Simulation summary

Crystal, System, Functional, eQV_zz/h at the ¹⁷O nucleus [MHz], Voronoi atomic spin population ρ [electrons]
anatase (TiO2), "Fe_Ti center, charge -1, spin 5/2, about D2d symmetry, nucleus: O with 2 Ti at 1.90 to 1.91 Å and 1 Fe at 2.04 Å, 2.04 Å from the atom with the most spin, mean of 2 alike", r²SCAN on HSE06 geometries, 1.21, 0.120
monoclinic HfO2, "Mo_Hf center, charge +1, spin 1/2, about C1 symmetry, nucleus: O with 1 Mo at 2.05 Å and 3 Hf at 2.18 to 2.29 Å, 2.05 Å from the atom with the most spin", r²SCAN on HSE06 geometries, -2.66, 0.017